At the DFT-PBEsol level, Sn3GeSi2N8 (Imm2) (-2.4% biaxial strain in the (010) plane, other dimensions held) shows a mean distance to the closest neighbouring atom of 1.916 angstrom, a shortest Si nearest-neighbour distance of 1.835 angstrom and a distance from silicon to the furthest atom in its first coordination sphere of 2.007 angstrom.
At the HSE06@PBE level, 2H-zinc selenide ((0001)-plane biaxial strain: +1%) shows a calculated bandgap energy of 2.4 eV. In experiments on unstrained ZnSe (wurtzite, P63mc), the band gap is 2.83 eV.
At the DFT-PBE level, V2Fe2Nb2Sn5 (Ibam) shows a magnetization M of 0.7 Bohr magnetons per atom.
At the PW91 level, trigonal AlBN2 (P3m1) ((0001)-plane biaxial strain: -2.4%) (remark: doubtful: it includes the strain energy of another functional's geometry) shows a strain energy of 17.09 meV atom⁻¹.